Within PBEsol+DMFT, Fe7Al2 intermetallic in P-3m1 ((0001) plane strained biaxially by +3.6%, remaining dimensions unchanged) is found to have a largest screened d-shell local moment in the paramagnetic phase of 2.398 μB and a largest instantaneous d-electron local moment of 2.665 μB.